Calculations on an O vacancy with 2 N in place of 2 O beside it near the interface of Al2O3 on GaN(0001) (amorphous Al$_{2}$O$_{3}$ on GaN(0001) (Ga face), interface no. 1, 0.8 Å from the interface into the Al$_{2}$O$_{3}$) with hybrid DFT (HSE06) (remark: one site in one model; a metastable level; the glass itself may hold the carrier; the defect moves or rebonds away from this site; includes a wider rearrangement of the stack; this method missed its lab check) yield a Fermi level position above the GaN VBM where the stable charge state changes between +1 and 0 of 0.55 eV.

With hybrid DFT (HSE06), we obtain for H_i in a-In-Ga-Mg-O (In:Ga:Mg = 1:1:1) (4-site average, 2 In around the site) (remark: a learned potential made the glass; not checked against measurements; in r2SCAN it would probably ionise first at some sites) a smallest activation energy for an elementary H jump between metal cations, charge state -1 of 0.88 eV.